Within HSE12s, the neutral point defect V_Mg (site 3 of 4) in Mg7CuO8 (magnesium copper oxide) in P4/mmm, no. 123 (32-atom cell) (remark: doubtful: a missing or small moment may come from starting with too little spin, or none) is found to have a density of states within about 0.4 eV of the Fermi energy of 0.002 states/eV per atom.
Within HSE, Pb substituting for Se (site 2 of 2) in GaSe in P-6m2 (1 in 16) (remark: doubtful: it includes the strain energy of another functional's geometry) is found to have a substitutional energy of 3.3 eV.
S substituting for P in BaIr8P4 in P-1 (1 in 8) was studied in TM, where its density of states within about 0.4 eV of the Fermi energy equals 0.426 states/eV per atom.
A (11-20)-oriented surface of SrNi2F6 (strontium nickel fluoride) in P-31m, no. 162 (10.4 Å film) was studied in PBEsol+DMFT, where its maximum dynamically screened moment of a d shell in the paramagnetic state equals 1.934 Bohr magnetons and its maximum instantaneous local moment of a d shell equals 1.950 Bohr magnetons.
YCo4Sn2Ge4 in I-42m was studied in GGA-PBEsol, where its single-crystal elastic constant C33 equals 241.5 GPa, its single-crystal elastic constant C44 equals 72.49 GPa, its Voigt-Reuss-Hill Poisson ratio ν_VRH equals 0.285, its polycrystalline longitudinal sound velocity equals 5.316 km/s, its polycrystalline shear wave velocity equals 2.914 km/s and its θD from elastic constants equals 383.9 K.
A (11-20)-oriented surface of TiPdGe (titanium palladium germanide) in P-6m2, no. 187 (10.6 Å film) was studied in r2SCAN+rVV10 (remark: doubtful: it includes the strain energy of another functional's geometry), where its surface energy σ equals 2.0 J m-2.
The point defect Ga_Au in Au2In3Sb (gold indium antimonide) in P-4m2, no. 115 (1 in 8) was studied in r²SCAN, where its density of states within about 0.4 eV of the Fermi energy equals 0.354 states/eV per atom.
Within PET-MAD-S 1.6 (machine-learned potential), a neutral Pd-on-Sn antisite in Cu2PdSn in Pmn21 (32-atom cell, from the pure elements) is found to have an E_f of 0.3 eV.
Within HSE06+D3, Zr4SnSe10 (zirconium tin selenide) in C2/m, no. 12 is found to have an average spacing between adjacent layers of 6.327 Å.
Within r²SCAN, the (100) surface of La2Sc2Ge2N in I4/mmm (10.9 Å film) is found to have a surface energy σ of 1.4 J m-2.
Within SCAN+rVV10, the neutral point defect Nb_i in Nb2MoSe6 (niobium molybdenum selenide) in P-1, no. 2 (36-atom cell) is found to have a density of states within about 0.4 eV of the Fermi energy of 0.329 states/eV per atom.
TiN3Cl3 in P-1, no. 2 was studied in MN15, where its theoretical maximum bandgap in the neighbourhood of the Fermi energy equals 5.293 eV and its theoretical energy of the lowest unoccupied state relative to the highest occupied state equals 5.293 eV.